Calculated properties

DFT-PBEsol gives HfO$_{3}$Pb (space group I4/m) ((001) in-plane biaxial strain of +2%) a mean electron effective mass of 0.40 m_e. DFT-r2SCAN predicts that Sc2O3 (space group R3m) (+2.4% uniaxial strain along [11-20]) (remark: doubtful) has a mean electron effective mass of 0.87 m_e. r2SCAN+rVV10 predicts that ZrSnS3Se (space group P3m1) (+0.75% biaxial strain in the (0001) plane) has a mean electron effective mass of 0.59 m_e. DFT-PBE gives GeO$_{3}$Si (space group Amm2) a mean electron effective mass of 0.57 m_e. DFT-PBE gives ZrTi3O8 (space group P2/m) (remark: doubtful) a mean electron effective mass of 0.89 m_e. PBE+D3(BJ) predicts that Al4P3As (space group Cm) (remark: doubtful) has a mean electron effective mass of 0.32 m_e. PBE+D3(BJ) gives HfS$_{4}$Zr (space group C2/m) ((100) in-plane biaxial strain of +0.5%) (remark: doubtful) a mean electron effective mass of 0.60 m_e. DFT-r2SCAN predicts that Al2AsSb (space group R3m) (remark: doubtful) has a mean electron effective mass of 0.14 m_e.